1. Cu3Al (Pmmn), (100) surface, 8.3 Å film: GGA-PBEsol work function Φ 4.88 eV
2. Al2CuCo(110) surface (P4/mmm), 10.1 Å thin film: GGA-PBEsol work function Φ 4.80 eV
3. hexagonal diamond Sn(0001) surface (P63/mmc), H-passivated thin film, t = 15.2 Å: revPBE+D3(BJ) work function Φ 4.21 eV
4. CuAsS, (001) thin film, thickness ≈ 11 Å, Ag substituted for the outermost As: r²SCAN work function Φ 4.18 eV
5. CdO, (001) film, about 7 Å thick: GGA-PBE (remark: doubtful) work function Φ 4.89 eV
6. CrB-type YGe(110) surface, 12.0 Å thin film: GGA-PBEsol work function Φ 2.48 eV
7. orthorhombic PtSi (Pnma), (100) surface, 14.0 Å film: GGA-PBE work function Φ 4.98 eV; vs observed: PtSi (Pnma): work function = 5.4 eV (approximate mid-value of reported values)
8. Ge2TeSSe2, 2D form: r²SCAN work function Φ 5.44 eV
9. AgCuAu2Sn2 (Immm), (100) surface, 4.1 Å film: PW91 work function Φ 4.04 eV
10. marcasite-type FeSe2(100) surface (Pnnm), 9.4 Å thin film: DFT-LDA (remark: doubtful) work function Φ 5.13 eV
11. CuMgO2(100) surface (Pmn21), 8.3 Å thin film: GGA-PBEsol work function Φ 5.20 eV
12. CoMoTi(010) surface (Ima2), 5.8 Å thin film: GGA-PBEsol work function Φ 3.72 eV
13. Ge3Si3C2(11-20) surface (P3m1), 5.0 Å thin film: GGA-PBE work function Φ 4.69 eV
14. Pt2GeSi(010) surface (P21/m), 3.7 Å thin film: DFT-LDA work function Φ 5.11 eV
15. L12 FeNi3(111) surface (Pm-3m), 8.2 Å thin film: vdW-DF-C09 work function Φ 5.05 eV
16. AuSr2C, (001) thin film, thickness ≈ 10 Å, As substituted for the outermost Au: GGA-PBEsol work function Φ 2.77 eV
17. Ti4CN(100) surface (Cmmm), 14.1 Å thin film: GGA-PBE work function Φ 3.61 eV
18. TiP-type HfP(11-20) surface, 9.1 Å thin film: GGA-PBEsol work function Φ 4.01 eV
19. Ru3Ni (Cmc21), (110) surface, 13.5 Å film: DFT-LDA work function Φ 4.80 eV
20. NbWSi4 (Cmmm), (010) surface, 8.0 Å film: r2SCAN+rVV10 work function Φ 4.44 eV
21. β-Sn-type InSb(100) surface, 14.9 Å thin film: revPBE work function Φ 4.21 eV; vs observed: InSb (F-43m): work function = 4.77 eV (300 K, photoelectric emission)
22. TaS2, 2D form, biaxially strained in-plane by +4%: GGA-PBE work function Φ 6.02 eV
23. RuRh (R-3m), (11-20) surface, 5.3 Å film: GGA-PBE work function Φ 4.57 eV
24. Co2GeSi(001) surface (P21), 9.1 Å thin film: GGA-PBE work function Φ 4.49 eV